Computed values

Q: What does hybrid DFT (HSE06) give for N on O's site in anatase TiO2 in I41/amd (charge +2, spin 1/2, about Cs symmetry, nucleus: Ti with 5 O at 1.84 to 2.09 Å and 1 N at 1.97 Å, 1.97 Å from the atom with the most spin) (remark: this charge is never the stable one)?
A: The principal ⁴⁷Ti hyperfine value (smallest in size) is 3.72 MHz, the principal ⁴⁷Ti hyperfine value (middle in size) is 3.92 MHz, the principal ⁴⁷Ti hyperfine value (largest in size) is 4.50 MHz and the core-polarization part of the isotropic ⁴⁷Ti hyperfine coupling is -1.38 MHz.